First-principles data

Sc3YGaN5 (Imm2) by GGA-PBEsol -> min. optical phonon freq. at Γ (imag. as negative) -97.45 1/cm
Zr$_7$HfC$_4$As (R3m) by MACE-MPA-0 (machine-learned potential) -> min. optical phonon freq. at Γ (imag. as negative) 98.10 1/cm